Simulation summary

tetragonal BaMg6Ge2 (space group P4/mmm, No. 123), compare: mixture by RPBE against the same mixture relaxed again => energy in RPBE above the mixture of its competing phases 26 meV per atom
Zn2NiTa2O8 (space group C2/c), neutral O vacancy by r2SCAN+U => change of the net moment by a vacancy 0.00 μB